β-Si3N4(0001) with 6.0 F and 6.0 NH per nm², after adsorbing 4.0 HF per nm², 1.50 nm² cell by r2SCAN+rVV10 (remark: a rebuilt layer, which a real surface needn't reach; from a provisional projection) -> mean F-Si ICOHP (added F bonded to 1 Si) -8.82 eV, mean F-Si bond order ICOBI (added F bonded to 1 Si) 0.65
initially clean, siloxane-terminated α-quartz SiO2(0001) with 7.0 O/nm² replaced by F (2 F per O), in-plane supercell area: 1.44 nm2 by r2SCAN+rVV10 (remark: a rebuilt layer, which a real surface needn't reach; from a provisional projection) -> mean F-Si ICOHP (added F bonded to 1 Si) -9.20 eV, mean F-Si bond order ICOBI (added F bonded to 1 Si) 0.69